DFT results

Task: estimate the PET-MAD-S 1.6 (machine-learned potential) result for BaCaF2Cl2 in Imma (remark: doubtful: the cell and its end members may not have kept one structure).
Answer: ΔH_mix relative to CaFCl (P4/nmm) and BaFCl (P4/nmm) 42.40 meV per atom